- InP/Hg0.125Mg0.875S0.6875Te0.3125 heterojunction, coherently strained to (110)-oriented InP: HSE06+SOC (remark: this method failed a lab check: barrier for electrons) electron barrier from the first layer into the second 0.460 eV
- film of Pb2ZrTiO6(100) [perovskite (110)] on SnO2(100): r2SCAN+rVV10 work of separation 2.33 J/m², shortest distance across 2.03 Å, interface dipole -1.64 eV